formula	space group	case	method	remark	result
Rb3KAg2Sb2	Pm, No. 6	point defect Ge_Sb (site 2 of 2), 1 in 8	HSE06	doubtful	theoretical largest spacing between adjacent energy levels near the Fermi level 0.883 eV
TcPdO4	P21/c	-	AM05	doubtful: it includes the strain energy of another functional's geometry	formation energy -1.0 eV/atom
Mg3Rh2NiIn3	P-62m	-	SevenNet-l3i5 (machine-learned potential)	-	volume per atom 18 Å^3/atom
LaY2PS2	P1, No. 1	-	PET-MAD-S 1.6 (machine-learned potential)	-	shear modulus (VRH average) 46.16 GPa; Young's modulus (Voigt–Reuss–Hill average) 115.6 GPa; maximum zone-centre phonon frequency ω_max of the modelled cell 297.6 cm-1; mixing energy relative to Y3PS2 and La3PS2 in the C2/m structure 26.70 meV/atom; ν (Hill average) 0.252; polycrystalline longitudinal sound velocity 5.336 km/s
Fe6GaGe	P-6m2, No. 187	neutral point defect N_i, 24-atom cell, from the pure elements	MS2	doubtful: it includes the strain energy of another functional's geometry	ΔEf 0.0 eV
ZrGe2N4	I-42d, No. 122	-	r2SCAN	doubtful: the cell and its end members may not have kept one structure	mixing energy relative to Zr3N4 and Ge3N4 in the I-43d structure 69.75 meV/atom
Ti3Se4	P6_3/m, No. 176	point defect Nb_Ti, 1 in 12	HSE06	doubtful: the average over energy may be far from the value at the Fermi level itself, and can even change the other way	electronic density of states near the Fermi level (within about 0.4 eV) 0.378 states/eV per atom
CaCu8As4	I4/m, No. 87	neutral point defect V_Cu (11-fold site), 26-atom cell, from the pure elements	vdW-DF2	doubtful: it includes the strain energy of another functional's geometry	ΔEf -0.3 eV
MnFe4Pt4Ni	P4mm, No. 99	-	LDA	not the ground state	electronic density of states near the Fermi level (within about 0.4 eV) 1.127 states/eV per atom; degree of spin polarisation around EF -5.22 %; largest single-site spin moment (m_max) 2.622 μB
BaCaCdAs2	Cmc21	(100) surface, 6.6 Å film	r2SCAN+rVV10	-	surface energy per unit area 1.0 J/m2
CoPSe	Pbca, No. 61	-	HSEsol	-	volume per atom 14 Å^3/atom
Hf4Zr4C4N	C2/m, No. 12	-	r2SCAN	-	ρ 9.461 g/cm^3; average nearest-neighbor distance 2.270 Å; lattice parameter along the a axis 11.26 Å; lattice parameter b 6.606 Å; unit-cell parameter c 6.602 Å; interaxial angle β in the conventional cell 125.3 degrees
NiSe2	P-3m1, No. 164	two-dimensional crystal, 3 layers	TASK	-	electronic density of states near the Fermi level (within about 0.2 eV) 0.465 states/eV per atom
Cu2HgSiS3Te	Cm, No. 8	point defect Ga_Si, 1 in 4	MACE-MPA-0 (machine-learned potential)	-	substitutional energy -0.2 eV
RhPd	P3m1, No. 156	(11-20) face, 5.4 Å film	optB88-vdW	-	electronic density of states near the Fermi level (within about 0.2 eV) 1.823 states/eV per atom
Hf3Cd2HgGa6	C2/m, No. 12	-	r2SCAN	-	volume per atom 18 Å^3/atom
Sc8CS4	R-3m, No. 166	neutral point defect Ar_i, 26-atom cell, from the pure elements	PBEsol	-	ΔEf 3.7 eV
LaCu4In	F-43m	-	HSE06	-	theoretical largest spacing between adjacent energy levels near the Fermi level 0.372 eV; theoretical energy gap between occupied and unoccupied states 0.372 eV
TaAgPt3	Cm, No. 8	-	SevenNet-0 (machine-learned potential)	-	bulk modulus K 210 GPa
Sc2BiSe	R3m, No. 160	(11-20) face, 7.8 Å film	HSE06	doubtful: it includes the strain energy of another functional's geometry	surface energy per unit area 0.8 J/m2
CaPtSb	Pnma, No. 62	point defect Si_Sb, 1 in 8	vdW-DF	doubtful: it includes the strain energy of another functional's geometry	substitutional energy -0.3 eV
HfZrMoZn	P4mm	-	PBEsol	without LO-TO splitting	maximum zone-center phonon frequency (no LO-TO splitting) 216 cm-1
Y3ScSi6Ge6	Cm, No. 8	-	r2SCAN+SOC	doubtful: it includes the strain energy of another functional's geometry	mixing energy relative to Y2Si3Ge3 and Sc2Si3Ge3 in the C2/m structure 5.791 meV/atom
Y2AuP2O	C2/m, No. 12	(110) face, 7.7 Å film	r2SCAN	-	conduction band minimum below the vacuum level 3.2 eV